Formula & System & Functional & Remark & Result \\
\hline
reaction Ru(EtCp)(dmpd)* + H* → Ru(dmpd)* + EtCpH* on Ru(10-15) & EtCpH: 1-ethylcyclopentadiene, dmpd: 2,4-dimethylpentadienyl & r2SCAN+rVV10//rev-vdW-DF2 & this method puts whole depositions too far uphill & reaction energy relative to isolated adsorbed species, without coadsorbate interactions -1.52 eV \\
reaction Mo((CH3)3CN)2(N(CH3)2)2* → Mo((CH3)3CN)(N(CH3)2)2* + (CH3)3CN* on Mo(110) precovered with 3.4 N(CH3)2 per nm² & supercell area of 1.75 nm² & rev-vdW-DF2 & this method missed its lab check on clean surfaces' barriers & forward barrier E$_{a}$,fwd, referenced to the adsorbed reactant 1.16 eV; transition-state energy referenced to the vapour-phase reactant 0.63 eV \\